Computed values

- hexagonal HgO, (10-10) in-plane biaxial strain of +1.5%, no out-of-plane cell relaxation: r2SCAN+D4 mean electron mass 1.56 electron masses
- CuSn2O3 (P4mm), -0.75% uniaxial strain along [110]: r2SCAN+D3(BJ) lattice constant a 3.791 Å, lattice constant c 13.26 Å, density 6.081 g/cm³, mean distance to the nearest neighbour 2.074 Å, shortest distance from Sn to its first shell of neighbours 2.196 Å, longest distance from Sn to its first shell of neighbours 2.234 Å
- Zr2N2BrI (Pmm2, no. 25): PET-OMAD-S+D3(BJ) (machine-learned potential) bulk modulus 49 GPa
- Hg5ZnSe5Te (P3, no. 143), lattice fixed to that of Cd5ZnSe5Te: HSE06 calculated smallest direct gap 0.196 eV
- Al4SeS3 (Cm): rev-vdW-DF2 hole mass (harmonic mean over directions) 0.531 m_e
- zirconium germanide (ZrGe2) (P6222, no. 180), lattice fixed to that of TiGe2: LDA density of states within about 0.2 eV of the Fermi level 0.404 states/eV per atom
- Cd3SeTe2 (P-3m1): rev-vdW-DF2 (remark: doubtful: two programs disagree under rev-vdW-DF2) volume 26.4 Å³ per atom
- N (Cmcm, no. 63), at a pressure of 4.5 GPa: HSE06+D3 lattice constant a 4.213 Å, lattice constant b 5.373 Å, lattice constant c 5.159 Å, density 1.593 g/cm³, mean distance to the nearest neighbour 1.101 Å, shortest distance from N to its first shell of neighbours 1.101 Å [measured: N2 (solid) at ambient pressure: density = 1016 kg/m³ (30 K)]